Crystal	Space group	Case	Theory	Remark	Result
zircon-type CrTmO₄ (110) surface	-	5.0 Å thick	DFT-PBEsol	-	magnetization M 0.17 Bohr magnetons per atom
AuLaS₂	Pbcm	substitutional chlorine on the sulfur site (ClS) (5-fold site), 1-in-16 replacement	TM	doubtful: it includes the strain energy of another functional's geometry	substitution energy 0.34 eV
orthorhombic platinum monosilicide (110) surface	Pnma	4.5 Å thick	WC	doubtful: it includes the strain energy of another functional's geometry	specific surface energy 1.80 J/m²
BiIn₉Mg₂	P4/mmm	substitutional calcium on the magnesium site (CaMg), 1-in-4 replacement	DFT (r2SCAN)	-	substitution energy -1.33 eV
Ga₃RuSc₃Ge₂	P31m	neutral native scandium interstitial (Scᵢ), 54-atom host supercell, chemical potentials taken from the elemental phases	rev-vdW-DF2	doubtful: it includes the strain energy of another functional's geometry	ΔEf 2.49 eV
ZnAuFe	P4/nmm	substitutional nickel on the iron site (NiFe), 1-in-8 replacement	SevenNet-l3i5 (machine-learned potential)	doubtful: it relaxed to a cell whose proportions differ from the given one's by over 8%	substitution energy -0.14 eV
PtN₂ (platinum dinitride)	Pa3̄	substitutional manganese on the platinum site (MnPt), doped with 6.25% manganese	mBJ	-	total spin magnetic moment of the cell 3 μ_B; highest spin magnetic moment among all atomic sites 2.804 μ_B
Al₂NiCo₅Nb₄	Amm2	-	DFT-PBEsol	-	enthalpy of formation -0.34 eV atom⁻¹
Cs2As3	Fmmm	neutral As interstitial, 30-atom cell, Cs-rich	DFT (LDA)	doubtful: it includes the strain energy of another functional's geometry	ΔEf 1.55 eV
Ga₂Ni₄La₃ (010) surface	C2/m	6.3 Å thick	DFT (LDA)	-	DOS within ~0.2 eV of EF 0.836 states/eV per atom
Y₂Mg₆Ca (112̄0) surface	P6/mmm	13.5 Å thick	optB88-vdW	doubtful: it includes the strain energy of another functional's geometry	specific surface energy 0.86 J/m²
W₅V₄Nb	P4/mmm	-	SevenNet-0 (machine-learned potential)	-	mean atomic volume 15.3 Å³/atom
SnTi₃H	Pm3̄m	neutral tin on the titanium site (SnTi), 35-atom host supercell, chemical potentials taken from the elemental phases	r²SCAN+SOC	doubtful: it includes the strain energy of another functional's geometry	ΔEf 1.03 eV
InVF₃	C2/m	-	hybrid DFT (HSE06)	-	calculated band gap 0.00 eV
SnGe₅	Pmm2	substitutional antimony on the germanium site (SbGe) (site 4 of 7), 1-in-20 replacement	DFT (r2SCAN)	-	DOS within ~0.4 eV of EF 0.192 states/eV per atom
CaLa2Ni2	Cmmm	-	DFT (r2SCAN)	-	enthalpy of formation -0.21 eV atom⁻¹
SnAlTi₄C₂	P6̄m2	-	DFT-PBEsol	-	DOS within ~0.2 eV of EF 0.353 states/eV per atom
K₄H₃Cl	Cmmm	substitutional sulfur on the chlorine site (SCl), 1-in-8 replacement	hybrid DFT (HSE06)	-	calculated max. energy gap near EF 3.627 eV; calculated occupied-unoccupied gap 1.034 eV; total spin magnetic moment of the cell 1 μ_B
Ag₃Co₄Ir (112̄0) surface	P3m1	6.7 Å thick	DFT (r2SCAN)	-	magnetization M 1.05 Bohr magnetons per atom
CaPbBa₂Se₃S	P1	-	PET-MAD-S 1.6 (machine-learned potential)	-	mean atomic volume 31.1 Å³/atom
GaInAg₂Se₂Te₂ (100) surface	C2	15.6 Å thick	HSEsol	-	calculated lowest direct band-gap energy E_dir 0.900 eV
NiRh₂Ti	P4/mmm	neutral nickel on the rhodium site (NiRh), periodic cell with 32 atoms	DFT (r2SCAN)	-	DOS within ~0.4 eV of EF 0.846 states/eV per atom
Sc4GaN5	Immm	(010) surface, 8.9 Å film	SCAN+rVV10	-	E_vac − E_VBM 4.03 eV
Pt₂Co (001) surface	Cmcm	3.8 Å thick	DFT-PBEsol	-	DOS within ~0.2 eV of EF 1.617 states/eV per atom; DOS spin polarization near EF -54.19 %; highest spin magnetic moment among all atomic sites 2.126 μ_B